Computed values

Y2PbC (yttrium lead carbide) [P6_3/mmc, No. 194], lattice fixed to that of Y2SnC by DFT (r2SCAN) → mean distance to the nearest neighbour 2.699 Å, mean distance from the Pb site to its 12 nearest neighbours 3.490 Å
AgAl3P2Se2 [P-4m2], on the lattice of AgAl3As2Se2 by hybrid DFT (HSE06) → mean distance to the nearest neighbour 2.460 Å, mean distance from the P site to its 4 nearest neighbours 2.413 Å